Calculated properties

HSE06 run on orthorhombic AgAuBaTe2 [Cmme] finished: computed band gap = 1.12 eV
r2SCAN+rVV10 run on triclinic C6H26As2Mn3N8S6 [P-1] finished: effective density of valence states at 300 K = 7.8e+19 per cm³, distance to the next valence band of its spin = 0.08 eV, distance to the valence top of the other spin = 0.44 eV
r2SCAN+rVV10 run on Ba6Sn2NF [Fm-3m] finished: nearest neighbours (Ba–N) = 2.67 Å, nearest neighbours (Ba–F) = 2.83 Å, nearest neighbours (Ba–Sn) = 3.89 Å
r2SCAN run on Li3SmHo2S6 [C2/m] finished: mean electron mass = 0.47 m_e
r2SCAN run on tetragonal AgGa2LiSe4 [I-4] finished: hole mass (in the ab plane) = 1.1 m_e, hole mass (along c) = 1.0 m_e
r2SCAN run on monoclinic AuYZr [P21/m] finished: sizes of spin moments (with spin-orbit coupling, Zr) = 0.25 μB, net spin moment (with spin-orbit coupling) = 0.36 μB per formula unit
r2SCAN run on FeCo4 [I4/mmm] finished: energy of formation = -0.08 eV/atom
r2SCAN run on monoclinic As6Y5Zr [C2/m] finished: shear modulus = 61.7 GPa, Young's modulus = 150 GPa, Poisson ratio = 0.22, density = 5.74 g/cm³, hydrostatic bulk modulus = 88.8 GPa, universal anisotropy index = 0.52
r2SCAN+rVV10 run on rhombohedral Br6CsGdNa2 [R3] finished: hole mass (in the ab plane) = 2.4 m_e, hole mass (along c) = 18 m_e
r2SCAN+rVV10 run on Ca2I3Br [P-3m1] finished: electron density of states mass = 2.1 m_e, effective density of conduction states at 300 K = 7.9e+19 per cm³, distance to the next conduction band = 0.00 eV, hole mass = 1.1 m_e, hole density of states mass = 1.5 m_e, effective density of valence states at 300 K = 4.8e+19 per cm³
r2SCAN+rVV10 run on triclinic C22H12N2O2S [P-1] finished: distance to the next valence band = 0.13 eV
r2SCAN run on cubic Mg3Sr [Fm-3m] finished: volume = 28.3 Å³/atom
r2SCAN shifted to the HSE06 gap run on rhombohedral O12TiTl2W3 [R-3m] finished: refractive index at 589 nm (across c) = 2.41, refractive index at 589 nm (along c) = 2.52
r2SCAN run on monoclinic CdCsRbSn [P21/m] finished: hole mass (at 13° from [10−1]) = 1.4 m_e, hole mass (along b) = 2.9 m_e, hole mass (at 18° from [101]) = 3.1 m_e
r2SCAN run on tetragonal BaPtY [P4/nmm] finished: states at the Fermi level per eV per atom of its element (Ba 5d) = 1.33, states at the Fermi level per eV per atom of its element (Y 4d) = 1.42, states at the Fermi level per eV per atom of its element (Pt 5d) = 0.17
r2SCAN run on Ba3In8Al3 [C2/m] finished: energy of formation = -0.38 eV/atom